Simulation summary

When one Cs atom on unsupported monolayer h-BN with a four-atom pore (one B and its three neighbours missing) (adsorption minimum, periodically repeated 68-atom sheet) is calculated with HSE06+rVV10 on r2SCAN+rVV10 geometries, the absolute HOMO level on the vacuum scale, atom side is -2.02 eV and the LUMO level, with the atom-side vacuum level as zero is -1.37 eV.

When single Cu atom on unsupported 1H-phase MoTe2 monolayer with one substitutional O at an upper-face Te site (landing site when arriving from above, periodic 63-atom sheet) is calculated with r2SCAN+rVV10, the absolute HOMO level on the vacuum scale, atom side is -4.30 eV and the LUMO level, with the atom-side vacuum level as zero is -3.94 eV.

We ran HSE06+rVV10 on r2SCAN+rVV10 geometries on Li adatom on free-standing 1H-MoS2 monolayer with a θ = 21.8° 5-7 tilt GB featuring S-S bonds (adsorption minimum, periodically repeated 120-atom sheet) (remark: the cell has a second, opposite boundary; the spin state depends on the k-mesh) and found that its absolute HOMO level on the vacuum scale, atom side is -5.51 eV and its LUMO level, with the atom-side vacuum level as zero is -5.13 eV.

When lone chromium atom on a free-standing one-layer 1H-MoSe2 membrane with one missing Se atom in the top face (landing site when arriving from above, periodic 80-atom sheet) is calculated with HSE06+rVV10 on r2SCAN+rVV10 geometries, the absolute HOMO level on the vacuum scale, atom side is -5.40 eV and the LUMO level, with the atom-side vacuum level as zero is -4.30 eV.